DFT results

formula	system	functional	remark	result
monoclinic HfO2(-111) hydroxylated to 2.3 OH/nm² at terminal sites and 2.3 OH/nm² at bridging sites	reaction Ru(tmm)(CO)3 → Ru(tmm)(CO)2* + CO (Ru(tmm)(CO)3 = tricarbonyl(trimethylenemethane)ruthenium) at a full inhibitor layer of (dimethylamino)trimethylsilane (bound by SiMe3(NMe2) + H* → SiC3H9* + C2H7N; 3.1 per nm²), less one molecule per cell,, surface cell area 1.31 nm², p = 10 Pa	transition-state theory on r2SCAN+rVV10	not checked against measurements; the reference layer relaxed to a lower form; with estimated vibrations	log10 of the attempt frequency for reaction from the adsorbed state in s⁻¹ at 250 °C 14.4; log10 of the rate constant from the adsorbed state in s⁻¹ at 250 °C -10.1
pristine TiN(100)	reaction [C6H5O]* + MoCl5 → Cl* + [C6H5O]MoCl4 at a full inhibitor layer of phenol (bound by phenol → C6H5O* + ½ H2; 5.6 per nm²), surface cell area 1.78 nm², p = 10 Pa	transition-state theory on r2SCAN+rVV10	not checked against measurements; from a constrained structure, not a true saddle; its electronic state is in doubt; the adsorbed precursor is ionized, so this holds only at about one per cell; the final products' energy is unknown; with estimated vibrations	log10 of net reaction events per site per second at 250 °C, disregarding competing reactions -50.7; log10 of net reaction events per site per second at 400 °C, disregarding competing reactions -39.9; log10 of net reaction events per site per second at 550 °C, disregarding competing reactions -33.0